First-principles data

| crystal | case | method | remark | work function of the surface without the monolayer [eV] |
|---|---|---|---|---|
| bare θ-TaN(0001), ending in Ta | ordered monolayer of the thiol C10H5F17S (R-SH → RS* + ½ H2, R = 1H,1H,2H,2H-perfluorodecyl), 3.84 molecules per nm², 2 per cell | BEEF-vdW on rev-vdW-DF2 geometries | not checked against measurements | 5.25 |
| bare Ni(111) | ordered monolayer of the thiol C11H25NS (R-SH → RS* + ½ H2, R = 11-aminoundecyl), 3.85 molecules per nm², 1 per cell | optB88-vdW on rev-vdW-DF2 geometries | not checked against measurements; noisy by about 0.05 eV | 5.39 |